Calculated properties

Q: What does DFT-r2SCAN give for W segregated at the Σ5 (210)[001] symmetric tilt grain boundary in fcc Rh (Γ = 1/0.81 atoms/nm²) (remark: not checked against measurements; the host has moments that may be an artifact)?
A: The E(solute at its most stable site on either fracture surface) − E(solute on a substitutional site in bulk Rh) is -0.28 eV.

Task: estimate the RPBE result for silver replacing silicon (Ag_Si) in cobalt monosilicide in P213, no. 198 (remark: not checked against measurements; it's magnetic in only some functionals).
Answer: formation energy above that of the most favorable Ag site, at the Co-rich extreme where the formation energy of a native defect falls to zero 0.00 eV, formation energy above that of the most favorable Ag site, at the Si-rich extreme where the formation energy of a native defect falls to zero 1.68 eV and E_f − E_f,min for Ag sites at mid-range chemical potentials 0.00 eV

Q: What does r²SCAN + T-matrix and Boltzmann transport give for Ni on Si's site in 3C-SiC in F-43m (charge -1, 3 unpaired electrons, no free-carrier scattering, 1e20 defects/cm³) (remark: this method missed its lab check on dopants that give free carriers; the defect's scattering is probably a little low; leaves out scattering by the defect's spin or reorientation; may not be converged in the phonon mesh)?
A: The 300 K lattice thermal conductivity with phonon MFPs boundary-limited to 20 nm is 29.8 W/(m·K), the 300 K lattice thermal conductivity with phonon MFPs boundary-limited to 100 nm is 65.5 W/(m·K) and the 300 K lattice thermal conductivity with phonon MFPs boundary-limited to 1000 nm is 117 W/(m·K).

Q: What does r²SCAN+rVV10 give for a free-standing (010) film of 6 cation layers cut from polar orthorhombic (Pca21) HfO2 (polar axis c, at +1.5% biaxial strain, bare) (remark: not checked against measurements; it may have no barrier to the lower form; only metastable)?
A: The in-plane surface stress τ in the direction of the 5.11 Å cell vector (positive in tension) is -2.65 N/m, the surface stress σs perpendicular to the 5.11 Å cell vector (negative if compressive) is 0.95 N/m and the magnitude of the shear component of the surface stress along the 5.11 Å axis is 0.00 N/m.

Q: What does r²SCAN-D4/SMD//B3LYP-D4 give for the aqueous oxidation of the Si-Ge bond of SiH-Ge at a corner of a ten-atom cage cut from silicon and capped with H, as on a (111) face, with Si elsewhere (a cluster model of SiGe) by H2O2 (3 further explicit waters, etchant at 1 mol/L, an alternative to the lowest path found, one-step oxidation) (remark: this method missed its lab check; ωB97M-V's barriers for Ge and SiGe are far above those from measured etch rates)?
A: The activation free energy at 25 °C (largest rise from the reactants or any earlier minimum) is 92.6 kJ/mol.

Task: estimate the r²SCAN+rVV10 result for the etch step (*O)3Si(CH3) + HF(g) → (*O)2SiF(CH3) + *OH (HF breaking the Si-O back bond) on a-SiO2 with a surface Si-CH3 concentration of 4.1 × 10¹⁴ cm⁻² (surface Si with pre-reaction bonds to O of 1.62, 1.64 and 1.67 Å and to C of 1.85 Å, of which the 1.62 Å one breaks, lateral cell area 1.45 nm²) (remark: may include the release of crowding strain; one patch of a glass that a learned potential made; one site of one small amorphous model).
Answer: calculated energy gap Eg of the thin slab with its surface states after reaction, before product desorption 5.71 eV

Q: What does LAK on r²SCAN geometries give for a Zn atom (bonded to 4 O; 3.42 Å from the defect) at an O vacancy (charge +2; the missing O was bonded to 3 In and 1 Zn; nearest metals In at 2.4 Å, In at 2.4 Å, In at 2.4 Å, Zn at 2.9 Å and In at 3.2 Å) in amorphous InGaZnO_x (In/Ga/Zn molar ratio 3/1/2) (remark: such values missed their lab check; a learned potential made the glass)?
A: The ⁶⁷Zn C_Q is 34.3 MHz.

Q: What does DFT-PBEsol give for diffusion of the O_N-V_N complex in gallium nitride (path: the lowest for long-range travel within one plane, charge +2) (remark: the pair may not be bound; a rival form or path lies close; not checked against measurements)?
A: The lowest principal component of the activation elastic dipole tensor, transition state minus the orientation average of the ground state (positive if the crystal expands) is 0.6 eV, the intermediate principal component of the activation elastic dipole, saddle point minus orientation-averaged ground state (positive if it expands the crystal) is 4.4 eV and the max. principal value of the migration dipole tensor, transition state minus orientational average of the ground state (> 0 for expansion) is 13.8 eV.

Q: What does PBE0-D3(BJ) give for the gas-phase reaction AlBr3(SMe2) → AlBr3 + Me2S (remark: this method missed its lab check)?
A: The reaction enthalpy for bond cleavage at 298 K is 128.1 kJ/mol and the reaction entropy ΔSr (298 K, 1 bar) is 159 J/(mol K).

Q: What does PBEsol on r²SCAN geometries give for interstitial H (2.6 Å into the electrode from the electrode's outer plane that the polarization points towards; nearest its centre are H at 0.0 Å, Ti at 1.7 Å and Ti at 1.7 Å) in a stack of orthorhombic Hf0.5Zr0.5O2 thin film between (111)-oriented TiN electrodes, with 5.6 additional oxygen atoms per square nanometer (remark: atoms' shifts narrowly missed their lab check; one small model of the interface; the oxide has a head-to-head domain wall)?
A: The defect-induced initial-state Ti 2p core-level shift for one atom 2.2 Å from the defect center is -0.02 eV, the defect-induced Ti 2p XPS binding energy shift in the initial-state approximation, averaged over 2 atoms located 3.2 Å from the center of the defect is -0.05 eV, the defect-induced initial-state Ti 2p core-level shift for one atom 3.3 Å from the defect center is 0.00 eV and the defect-induced N 1s XPS binding energy shift in the initial-state approximation, averaged over 5 atoms located 3.4 Å from the center of the defect is 0.00 eV.

Task: estimate the r²SCAN+rVV10 result for the reaction Si-CH3 + HCl → Si-Cl + CH4 of one molecule with one Si-CH3 bond in amorphous organosilicate dielectric (SiCOH) averaging 0.33 methyl groups per silicon atom (simulated as Si30C10O55H30) (reactant complex at a single typical site: bond length 1.83 Å, Si under attack with 3 O and 1 C neighbors, departing C with 3 H and 1 Si neighbors at 110°, 110° and 112° to the bond) (remark: the glass is a bond-switching model).
Answer: Si–C distance for the scissile bond (attacked to departing atom) 1.83 Å, internuclear distance r between the attacked silicon and the chlorine of the attacking molecule 3.66 Å, distance between the attacking molecule's chlorine and the transferring hydrogen 1.30 Å and d(C_leaving–H_transferred) 2.80 Å

Q: What does DFT-PBEsol give for polar orthorhombic (Pca21) Hf0.5Zr0.5O2 with La on 3.12% of the cation sites, Y on 3.12% of the cation sites and compensating vacancies on 1.56% of the O sites (stress-free, one quasi-random Hf15Zr15LaYO63 cell, uniform polarization reversal with the polar and spacer layers swapping roles) (remark: not checked against measurements; another path to the same state is lower)?
A: The barrier height for polarization switching is 94.8 meV per formula unit.